With r2SCAN meta-GGA, we obtain for a neutral Ga vacancy in CuAu-ordered GaAlN2 (space group P-4m2) (Ga-rich) an unrelaxed formation energy E_f of 7.95 eV and a change in total magnetic moment of 3 μ_B.
Calculations on a self-trapped hole (STH) in Ga₂TeS₂ (space group I4₁md, tetragonal) with r2SCAN+rVV10 yield an EST of 0.07 eV, a trap level above the valence band edge of 0.29 eV and a strain energy of the distorted lattice of 0.22 eV.